According to r2SCAN+D3(BJ), C16H4Cl4N4 (P-1, no. 2) (-0.5% biaxial strain parallel to (001)) has an energy relative to the unstrained cell of 0.032 meV/atom and a mean in-plane stress, positive in tension of -0.065 GPa.

According to EAM (force field), Co3Pd4Ni (Pmm2, no. 25) (+0.5% axial strain in the [010] direction) has an energy relative to the unstrained cell of 0.183 meV/atom and a uniaxial stress, positive in tension of 0.892 GPa.

According to DFT (PBEsol), YBiO4 (I41/amd, no. 141) (-1.6% biaxial strain parallel to (001)) has an energy relative to the unstrained cell of 5.059 meV/atom and a mean in-plane stress, positive in tension of -3.091 GPa.

At the DFT (PBEsol) level, Ba3ZrTi2O9 (Pmm2, no. 25) (+1% biaxial strain parallel to (010)) shows an energy relative to the unstrained cell of 1.915 meV/atom and a mean in-plane stress, positive in tension of 2.532 GPa.

According to r2SCAN+D3(BJ), Te3As4 (R-3m, no. 166) (+1.5% axial strain in the [0001] direction) has an energy relative to the unstrained cell of 0.461 meV/atom and a uniaxial stress, positive in tension of 0.402 GPa.

According to MACE-MPA-0 (machine-learned potential), L12 TiPd3 (Pm-3m, no. 221) (-1% biaxial strain parallel to (111)) has an energy relative to the unstrained cell of 3.784 meV/atom and a mean in-plane stress, positive in tension of -4.117 GPa.

At the r2SCAN+D3(BJ) level, C13H10N4O5 (C2, no. 5) (-3% biaxial strain parallel to (010)) shows an energy relative to the unstrained cell of 2.361 meV/atom and a mean in-plane stress, positive in tension of -1.461 GPa.

According to rigid-ion Morse (force field), BaSr3Zr4O12 (P-42m) (+1% biaxial strain in the (001) plane) has an energy relative to the unstrained cell of 2.835 meV/atom and a mean in-plane stress, positive in tension of 3.114 GPa.

According to MACE-MPA-0 (machine-learned potential), FeAgO4 (I-4) (+0.8% biaxial strain in the (100) plane) has an energy relative to the unstrained cell of 0.445 meV/atom and a mean in-plane stress, positive in tension of 0.543 GPa.

According to DFT (PBEsol), GeSiO4 (C2221, no. 20) (+0.5% biaxial strain parallel to (010)) has an energy relative to the unstrained cell of -0.074 meV/atom and a mean in-plane stress, positive in tension of 0.211 GPa.

At the MACE-MPA-0 (machine-learned potential) level, ScZr2In3 (Cmmm, no. 65) (-3.6% equibiaxial strain in (010), other strain components zero) shows an energy relative to the unstrained cell of 40.34 meV/atom and a mean in-plane stress, positive in tension of -8.886 GPa.

According to DFT (PBEsol), In2Al2NAs3 (Amm2, no. 38) (applied [100]–[001] shear of +4.5%) has an energy relative to the unstrained cell of 4.985 meV/atom and a shear stress of 1.667 GPa.

At the r2SCAN meta-GGA level, K5AgO2Se (P4/mmm, no. 123) (-1% axial strain in the [001] direction) shows an energy relative to the unstrained cell of 0.489 meV/atom and a uniaxial stress, positive in tension of -0.578 GPa.

According to MACE-MPA-0 (machine-learned potential), HfZrO4 (Cmmm) (+0.75% shear strain between [100] and [001]) has an energy relative to the unstrained cell of 0.232 meV/atom and a shear stress of 0.767 GPa.

According to r2SCAN meta-GGA, lanthanum stannate (La2Sn2O7) (Fd-3m, no. 227) (+1.5% axial strain in the [110] direction) has an energy relative to the unstrained cell of 2.027 meV/atom and a uniaxial stress, positive in tension of 3.271 GPa.

According to SevenNet-l3i5 (machine-learned potential), RhSn (Pnma) (+2.4% biaxial strain in the (100) plane, other dimensions held) (remark: doubtful: it relaxed to a cell whose proportions differ from the given one's by over 8%) has an energy relative to the unstrained cell of 16.09 meV/atom and a mean in-plane stress, positive in tension of 5.352 GPa.

At the CHGNet 0.3.0 (machine-learned potential) level, Sr2ZrPt3Sb4 (P-4m2) (-2.4% biaxial strain in the (001) plane) (remark: doubtful: it relaxed to a cell whose proportions differ from the given one's by over 8%) shows an energy relative to the unstrained cell of 8.492 meV/atom and a mean in-plane stress, positive in tension of -2.506 GPa.

According to EAM (force field), Ti4CuAl (P4/mmm, no. 123) (+1.5% equibiaxial strain in (110), other strain components zero) has an energy relative to the unstrained cell of 3.504 meV/atom and a mean in-plane stress, positive in tension of 2.213 GPa.

At the EAM (force field) level, fct CoPt (+1% axial strain in the [001] direction) shows an energy relative to the unstrained cell of 0.358 meV/atom and a uniaxial stress, positive in tension of 0.913 GPa.

At the r2SCAN meta-GGA level, Li4SiGeS6 (Cm, no. 8) (+3% equibiaxial strain in (001), other strain components zero) shows an energy relative to the unstrained cell of 9.127 meV/atom and a mean in-plane stress, positive in tension of 2.459 GPa.

According to r2SCAN meta-GGA, Na4TeO5 (I4, no. 79) (+0.5% biaxial strain parallel to (110)) has an energy relative to the unstrained cell of 0.225 meV/atom and a mean in-plane stress, positive in tension of 0.554 GPa.

At the AM05 level, YBO2Se (Cmc21, no. 36) (+2.4% axial strain in the [010] direction) shows an energy relative to the unstrained cell of 2.107 meV/atom and a uniaxial stress, positive in tension of 1.441 GPa.

At the SevenNet-l3i5 (machine-learned potential) level, beta-magnesium molybdate (ε = +4.5% along [100], all other strain components zero) shows an energy relative to the unstrained cell of 11.21 meV/atom and a uniaxial stress, positive in tension of 5.488 GPa.

According to GFN1-xTB (tight binding), Ga4NP3 (P3m1, no. 156) (+2% axial strain in the [1-100] direction) has an energy relative to the unstrained cell of 2.476 meV/atom and a uniaxial stress, positive in tension of 1.931 GPa.